Computed values

Within hybrid DFT (HSE06), Ti4SiCN [Cmc21] is found to have a theoretical band gap of 0.0 eV.
Within DFT (LDA), neutral V_Pb (site 1 of 2) in PtNiPb2O6 [R3] (40-atom cell, from the pure elements) (remark: not the ground state; doubtful: it includes the strain energy of another functional's geometry) is found to have a defect formation energy of 3.4 eV.